First-principles data

## Ba2AlSiP (P-1), neutral P-on-Al antisite defect (P_{Al}), 30-atom host supercell, chemical potentials taken from the elemental phases
GAM results
remark: doubtful: it includes the strain energy of another functional's geometry
defect formation energy: -1.00 eV

## AgCuF6 (P312), neutral F monovacancy (V_{F}), 24-atom host supercell, chemical potentials taken from the elemental phases
N12 results
remark: doubtful: it includes the strain energy of another functional's geometry
defect formation energy: 1.10 eV

## Fe5Co3B8 (Pm), neutral Fe monovacancy (V_{Fe}) (site 3 of 5), 32-atom host supercell, chemical potentials taken from the elemental phases
MACE-MPA-0 (machine-learned potential) results
defect formation energy: 1.69 eV

## ordered Ga0.875Al0.125P (Pm), neutral P monovacancy (V_{P}) (site 4 of 6), 32-atom host supercell, chemical potentials taken from the elemental phases
DFT-HSE06 results
remark: doubtful: it includes the strain energy of another functional's geometry
defect formation energy: 4.11 eV

## Y2Sc5InN8 (P4/mmm), neutral In-on-Sc antisite defect (In_{Sc}) (site 2 of 2), 32-atom host supercell, chemical potentials taken from the elemental phases
DFT (LDA) results
remark: doubtful: it includes the strain energy of another functional's geometry
defect formation energy: 4.56 eV

## Pt2Pd7 (P-31m), neutral Pt vacancy, 27-atom cell, Pd-rich
PET-OMat-S (machine-learned potential) results
defect formation energy: 1.13 eV

## Ga8P6AsSb (Amm2), neutral P monovacancy (V_{P}) (site 2 of 3), 32-atom host supercell, chemical potentials taken from the elemental phases
DFT-HSE06 results
remark: doubtful: it includes the strain energy of another functional's geometry
defect formation energy: 4.03 eV

## MnNiSe2O8 (P-3m1), neutral Se vacancy, 36-atom cell, from the pure elements
r2SCAN+rVV10 results
remark: not the ground state; doubtful
defect formation energy: 7.77 eV